Computed values

At the r2SCAN+rVV10 with HSE06 band edges + a polaron self-interaction correction level, the point defect Bi<sub>Zn</sub> in tetragonal ordered Mg<sub>0.5</sub>Zn<sub>0.5</sub>Se [#115] (chemically ordered alloy, growth conditions giving the lowest formation energy, Δμ(Bi) = 0 eV, Δμ(Zn) = -0.93 eV with respect to elemental Bi and Zn) (remark: not checked against measurements) shows a formation energy with Fermi level at valence band top (charge 0) of 1.50 eV.
At the r2SCAN with half a core hole level, a random O atom in amorphous In-Zn oxide (In:Zn = 5:1) (defect-free) (remark: such values missed their lab check; a learned potential made the glass) shows an onset of the O K-edge absorption (where the cross-section reaches 0.25 Mb, with 1 eV broadening, calibrated to ZnO's measured peak, mean over the 16 sites where it's bonded to 3 In and 1 Zn) of 531.49 eV, an onset of the O K-edge absorption (where the cross-section reaches 0.25 Mb, with 1 eV broadening, calibrated to ZnO's measured peak, mean over the 18 sites where it's bonded to 4 In) of 531.42 eV, a centroid of the O K-edge absorption (over 528 to 548 eV, with 1 eV broadening, calibrated to ZnO's measured peak, mean over 56 sites) of 538.38 eV, a centroid of the O K-edge absorption (over 528 to 548 eV, with 1 eV broadening, calibrated to ZnO's measured peak, lowest of 56 sites) of 537.79 eV, a centroid of the O K-edge absorption (over 528 to 548 eV, with 1 eV broadening, calibrated to ZnO's measured peak, highest of 56 sites) of 538.91 eV and a scatter (1σ) of the centroid of the O K-edge absorption (over 56 sites) of 0.26 eV.
According to RPBE on rescaled r2SCAN geometries, the point defect N<sub>i</sub> in tetragonal IrO<sub>2</sub> [#136] (lowest-energy site, kick-out configuration with N on the O site, N coordinated by 1 O, host O displaced from lattice sites, N from NH<sub>3</sub> releasing H<sub>2</sub>) (remark: not checked against measurements) has a solution energy (without zero-point energy) of 5.00 eV and a solution energy (with zero-point energy from r2SCAN) of 4.63 eV.
According to DFT-LDA, rock-salt GaN co-doped with 12.5 at.% Mg and 4.17 at.% Mo (cation basis) (fully relaxed, single Ga<sub>40</sub>Mg<sub>6</sub>Mo<sub>2</sub>N<sub>48</sub> SQS) (remark: the same calculation in r2SCAN+rVV10 missed its lab check) has an energy relative to the wurtzite phase of 601.3 meV per formula unit.
At the DFT (PBEsol) level, the [011]-oriented step edge on the (100) face of cubic Ni [#225] (stepped (3 -1 1) face without reconstruction, monolayer steps, 3.7 Å terrace width, 7-coordinate Ni atom counting bonds up to 2.94 Å) shows an outward displacement from the bulk site (normal to the vicinal surface) of -0.11 Å, a mean change in its bond lengths from the bulk of -2.1 %, a centre of its occupied d states (relative to the Fermi level) of -1.69 eV and an atomic magnetic moment of 0.75 μB.
At the ωB97X-D3(BJ) level, the gas-phase oxidative addition of CH<sub>4</sub> to Co(CH<sub>2</sub>CHCH<sub>2</sub>)(CO)<sub>2</sub> to form CoH(CH<sub>2</sub>CHCH<sub>2</sub>)(CH<sub>3</sub>)(CO)<sub>2</sub> shows an activation entropy at 298 K and 1 bar (from separated reactants, singlet path) of -148.2 J/(mol K) and a zero-point contribution to the activation enthalpy (from separated reactants, singlet path) of 1.4 kJ/mol.
At the r2SCAN on HSE06 geometries level, a Mg<sub>Al</sub>-Y<sub>Al</sub> pair in α-Al<sub>2</sub>O<sub>3</sub> (charge +1, spin 1, about C1 symmetry, nucleus: Y with 8 O at 2.07 to 3.04 Å, part of the defect, 3.11 Å from the atom with the most spin) (remark: the isotropic part lacks core polarization) shows an isotropic ⁸⁹Y hyperfine coupling a of -8.62 MHz and an axial ⁸⁹Y hyperfine coupling b (A∥ = a + 2b) of -2.62 MHz.
At the hybrid DFT (HSE06) level, the point defect Pd<sub>Ti</sub> in rutile TiO<sub>2</sub> [#136] (M<sub>tot</sub> = 1 μ_B at q = -1, M<sub>tot</sub> = 2 μ_B at q = -2) (remark: a lower electronic state was found; depends on the cell's size; such barriers missed their lab check, and real ones can be far lower) shows a Marcus capture barrier (electron capture at charge -1) of 0.01 eV.
According to binary-encounter-Bethe (BEB) theory on G0W0 levels//ωB97X-D3(BJ), gaseous VF5 (name: vanadium pentafluoride) (remark: not checked against measurements) has a total electron-impact ionization cross section at 500 eV of 5.72 Å² and a total electron-impact ionization cross section at 1000 eV of 3.68 Å².
According to DFT (r2SCAN), the point defect Cd<sub>B</sub> in c-BN (remark: this charge state isn't settled) has a Bader charge of the Cd atom (defect charge +2) of 1.23 e, a Bader charge of the Cd atom (defect charge +1) of 1.19 e and a Bader charge of the Cd atom (defect charge -1) of 1.07 e.
According to RPBE//r2SCAN+rVV10, the etch step (*Ge)GeF3 + F2(g) → *GeF + GeF4(g) (F2 breaking the last Ge-Ge back bond; once the site has reacted with 2 F2) on (2×1)-reconstructed Ge(100) surface with each dimer atom capped by a single F (simulation box with 1.28 nm² in-plane area) (remark: not checked against measurements; may include the relief of strain in an etched pit) has a reaction energy (from the separated reactants to the separated products) of -5.84 eV.
According to hybrid DFT (HSE06), Hf_In defect near the interface between amorphous HfO<sub>2</sub> and the amorphous In<sub>3</sub>GaZn<sub>2</sub>O<sub>8</sub> beneath it (6.6 Å into the amorphous In3GaZn2O8 from interface 1, at a site bonded to 6 O, Fermi level at the VBM of amorphous In3GaZn2O8, against hcp Hf and tetragonal In) (remark: one site in one model; a hybrid's energy for a metal is a doubtful reference; not checked against measurements) has a formation energy (charge +1) of -8.24 eV.
At the DD-r2SCAN level, a Sc<sub>Al</sub>-Y<sub>Al</sub> pair in wurtzite AlN [#186] (most favourable atomic arrangement for each defect charge) (remark: the pair may not be bound; not checked against measurements) shows a lowest principal value of the elastic dipole (positive if it expands the crystal) (charge +1, Fermi level at the valence band top) of 23.8 eV, a middle principal value of the elastic dipole (positive if it expands the crystal) (charge +1, Fermi level at the valence band top) of 26.6 eV and a highest principal value of the elastic dipole (positive if it expands the crystal) (charge +1, Fermi level at the valence band top) of 29.0 eV.
According to LAK on r2SCAN geometries, BP (F-43m) with Se on 1.56% of the P sites (6.7×10²⁰ cm⁻³) (periodic array of neutral dopants, at the undoped r2SCAN lattice, no spin-orbit coupling) (remark: not checked against measurements) has a Fermi level above the conduction band edge (undoped host with as many electrons in jellium) of 0.188 eV.
According to HSE06-D3//r2SCAN+rVV10, WF6 adsorbed on bare amorphous HfO2 (coverage 0.84 per nm², reacted: split into WF5 (on Hf and O) and F (on Hf), 1 W-F bond opened) (remark: not checked against measurements; one small patch, and a learned potential made the glass; other products may be lower) has a reactive adsorption energy from the gas (negative if exothermic) of -3.30 eV.
At the ωB97M-V//ωB97X-D3(BJ) level, the reaction of IrCl(CO)<sub>3</sub> with SiH<sub>2</sub>Cl<sub>2</sub> to form Ir(SiHCl<sub>2</sub>)(CO)<sub>3</sub> and HCl in the gas phase shows a Eckart tunneling factor at the highest transition state (100 °C) of 1.3, a Eckart tunneling factor at the highest transition state (200 °C) of 1.2, a Eckart tunneling factor at the highest transition state (300 °C) of 1.1 and a Eckart tunneling factor at the highest transition state (400 °C) of 1.1.
At the DFT (PBEsol) level, a single Cu adatom on Ru(0001) with a quarter monolayer of N (remark: the added element's arrangement is assumed) shows a distance to the nearest N atom (at its lowest site) of 1.93 Å and a Bader charge (at its lowest site) of 0.35 e.
According to r2SCAN on HSE06 geometries, a Li<sub>Ga</sub>-V<sub>O</sub> pair in beta-Ga<sub>2</sub>O<sub>3</sub> [#12] (charge +2, spin 1, on the Ga site with 4 O at a mean 1.84 Å and the O site with 3 Ga at a mean 1.91 Å, about Cs symmetry, nucleus: Ga with 4 O at 1.83 to 1.87 Å, 3.31 Å from the atom with the most spin, mean of 2 alike) (remark: the isotropic part lacks core polarization; in a test radical the isotropic part was over 25% off the all-electron value) has an isotropic ⁶⁹Ga hyperfine coupling a of -12.7 MHz and an axial ⁶⁹Ga hyperfine coupling b (A∥ = a + 2b) of 0.35 MHz.
According to ωB97M-V/SMD//B3LYP-D4, TS1 for cleavage of the Si–N bond of Si(NH<sub>2</sub>)<sub>3</sub>–NH<sub>2</sub> (silicon nitride cluster model) by aqueous HF (6 further explicit waters, etchant at 1 mol/L, associative path; at this point: Si-F forms) has a Si-N Wiberg bond order (bond to the leaving group) of 0.56, an intrinsic atomic orbital charge on the central Si of 1.76 e, an intrinsic atomic orbital charge on the leaving N of -0.78 e and a Si-F Wiberg bond order (forming bond) of 0.15.
According to DFT-LDA, Tm-doped monoclinic Hf<sub>0.5</sub>Zr<sub>0.5</sub>O<sub>2</sub> (P21/c) with Tm on 6.25% of cation sites and charge-compensating vacancies on 1.56% of O sites (fully relaxed, single Hf<sub>15</sub>Zr<sub>15</sub>Tm<sub>2</sub>O<sub>63</sub> SQS) (remark: not checked against measurements) has a shortest edge of the pseudocubic cell of 5.098 Å, a middle edge of the pseudocubic cell of 5.162 Å and a longest edge of the pseudocubic cell of 5.252 Å.
At the PBEsol + harmonic transition-state theory on rescaled RPBE geometries and vibrations level, interstitial sulfur (S<sub>i</sub>) diffusion in cubic Co [#225] (ferromagnetic, H<sub>2</sub>S and H<sub>2</sub> partial pressures of 1 bar each, assuming a dilute solution and no compound formation) (remark: not checked against measurements) shows a log10 of the permeability in atoms/(m s) (100 °C) of -20.5, a log10 of the permeability in atoms/(m s) (400 °C) of -2.3 and a log10 of the permeability in atoms/(m s) (800 °C) of 6.3.
According to hybrid DFT (HSE06), substitutional vanadium on the aluminum site in monoclinic ordered Ga<sub>0.125</sub>Al<sub>0.875</sub>N [#8] (chemically ordered alloy, 4b site, 4 N neighbors, mean bond length 1.89 Å) (remark: this method missed its lab check) has a highest stable charge of 2 e and a lowest stable charge of -1 e.
At the dielectric-dependent range-separated hybrid r2SCAN level, the V_S–Ta_Hf defect complex in free-standing 1L 1T-HfS<sub>2</sub> (remark: depends on the cell's size; such values missed their lab check) shows a transition level above valence band (0/-1) of 2.90 eV, a transition level below conduction band (0/-1) of 0.16 eV, a transition level relative to the vacuum level (0/-1) of -4.60 eV, a transition level above valence band (-1/-2) of 3.19 eV, a transition level below conduction band (-1/-2) of -0.14 eV and a transition level relative to the vacuum level (-1/-2) of -4.30 eV.
At the DFT (PBEsol) level, the band of the symmetric Si-C stretch of C bonded to four Si (mixed with the motion of the slab's own bonds; skeletal bend at C bonded to four Si; one mode per cell) at the reacting site after the step SiH2Cl2(g) → SiHCl2* + H* (at the two atoms of one dimer (bare Si and bare C)) on adsorbate-free Si(001)-(2x1) (computational cell 2.4 nm² in area) (remark: the product may have lower forms) shows a harmonic wavenumber of 576 cm-1.
At the RPBE//r2SCAN+rVV10 level, the reaction O-Zr(NEtMe)3* + H → O-Zr(NEtMe)2(NMeCHMe)* + H2 (hydrogen abstraction by a radical; following O-H* + Zr(NEtMe)4 → O-Zr(NEtMe)3* + HNEtMe; the grafted Zr is bonded to one O and one OH of the surface) on α-cristobalite SiO2(101) with 4.9 single silanols per nm² (1.63 nm² cell) (remark: not checked against measurements; the saddle may be that of another motion) shows an activation barrier (from the adsorbed state) of 0.03 eV, a transition-state energy (relative to the separated reactants) of 0.01 eV, a reverse barrier (from the adsorbed products) of 0.95 eV and an overall barrier (largest rise from any state to a later one, desorption included) of 0.03 eV.
At the r2SCAN with semicore states level, a Zn atom (bonded to 4 O at 1.92 to 2.02 Å) (the lower in coupling of 2 such) in amorphous Ga-Zn oxide (Ga:Zn = 1:1) (defect-free, quenched sample 4) (remark: such values missed their lab check; a learned potential made the glass) shows a quadrupole coupling C_Q of ⁶⁷Zn of -20.1 MHz.
According to r2SCAN on HSE06 geometries, Pd on Sn's site in rutile SnO2 [P42/mnm] (charge -1, spin 1/2, about C2h symmetry, nucleus: Sn with 6 O at 2.00 to 2.08 Å, 3.19 Å from the atom with the most spin, mean of 2 alike) has a net spin on the atom (in its Voronoi cell) of 0.002 electrons.
According to rev-vdW-DF2, AlH3(N(CH3)3) adsorbed on Ir(111) precovered with 1.9 hfac per nm² (1.61 nm² cell, hfac: hexafluoroacetylacetonate) (remark: it may split as it lands) has a shortest bond from adsorbate Al to surface Ir of 2.42 Å, a shortest bond from adsorbate H to surface Ir of 1.64 Å, a Al-N bond length within the adsorbate of 1.96 Å, a C-N bond length within the adsorbate of 1.50 Å and a longest Al-H bond length within the adsorbate of 2.01 Å.
According to r2SCAN with semicore states, an O atom (bonded to 1 In and 2 Ga at 1.79 to 2.02 Å) in amorphous In-Ga oxide (In:Ga = 1:5) (defect-free, quenched sample 3) (remark: such values missed their lab check; a learned potential made the glass) has a quadrupole coupling C_Q of ¹⁷O of 5.82 MHz.
At the HSE06 on r2SCAN geometries level, an O atom (bonded to 4 Zn; 3.14 Å from the defect) at an O vacancy (charge 0; the missing O was bonded to 1 In and 2 Zn; nearest metals Zn at 1.6 Å, Zn at 1.6 Å, In at 1.9 Å, Zn at 3.3 Å and Zn at 3.4 Å) in non-crystalline In-Zn oxide of metal composition In:Zn = 1:2 (remark: such values missed their lab check; a learned potential made the glass) shows a quadrupole coupling C_Q of ¹⁷O of 2.43 MHz.
At the HSE06-D3(BJ) on r2SCAN+rVV10 geometries level, an antiparallel bilayer of GaSe-type InS on ZrSe2 in AbC CbbC stacking (anion positions in capital letters, lowest plane first, strained to remove the lattice mismatch) (remark: not checked against measurements) shows an electrostatic potential step (vacuum above minus below) of 73.1 mV.
According to HSE06+D3(BJ)//r2SCAN+rVV10, an adsorbed Sb6 cluster on the basal plane of monolayer 1T-PtSe<sub>2</sub> (best structure from the search, no reaction with the substrate) (remark: the same calculation in r2SCAN+rVV10 missed its lab check) has a binding energy per atom against free atoms (positive if bound) of 2.57 eV and an energy to split into adsorbed clusters of 4 and 2 atoms of 1.39 eV.